TASK run on In vacancy decorated with 2 H atoms near the amorphous HfO₂/amorphous In₂O₃ interface, 3.0 Å into the amorphous In2O3 from interface 1 (remark: one site in one model; a metastable level in HSE06; the glass itself may hold the carrier; includes a wider rearrangement of the stack; the same calculation in HSE06 missed its lab check) finished: ε(+3/+2) − E_VBM, a-In₂O₃ = 0.83 eV, ε(+1/0) − E_VBM, a-In₂O₃ = 1.77 eV, ε(0/-1) − E_VBM, a-In₂O₃ = 0.80 eV